DFT results

Within PET-OMat-S (machine-learned potential), a (1 0 0)-oriented TiNb3C2N2 surface (I4/mmm) (6.6 Å film) is found to have a surface energy of 1.02 J/m².